Computed values

4H-silicon carbide (P63mc), Cd at the Si position, substitutional site 2b, coordination number 4 with C ligands, mean bond length at the site 1.89 Å by HSE06 → distance from the Cd atom to its nearest neighbour, C (charge +1) 2.17 Å, displacement of the Cd atom from the lattice site (charge +1) 0.01 Å, distance from the Cd atom to its nearest neighbour, C (charge 0) 2.10 Å, displacement of the Cd atom from the lattice site (charge 0) 0.04 Å, distance from the Cd atom to its nearest neighbour, C (charge -1) 2.13 Å, displacement of the Cd atom from the lattice site (charge -1) 0.04 Å